formula  symmetry  functional  average Ba vibrational frequency ω_av [cm-1]  average Gd vibrational frequency ω_av [cm-1]  average Cu vibrational frequency ω_av [cm-1]  average Se vibrational frequency ω_av [cm-1]
BaGdCuSe3  Cmcm  r2SCAN+rVV10  84  107  112  141